Calculated properties

| Crystal | Case | Functional | Remark | E_B(Cu 2p3/2) (E_F = 0, calibrated to one experimental line) [eV] | Cu 2p3/2 BE shift from the substrate signal [eV] |
|---|---|---|---|---|---|
| uncovered (111) face of copper | surface Cu atom (bonded to 9 Cu, and to O of the adsorbate; 0.1 Å above the adsorbate-free surface's top heavy atom; one of 2 alike) beside intact adsorbed Ti(OMe)4, adsorption density 1.14 nm⁻² | PBEsol ΔSCF on r2SCAN+rVV10 geometries | its lab check passed, but had no case like this | 932.53 | -0.28 |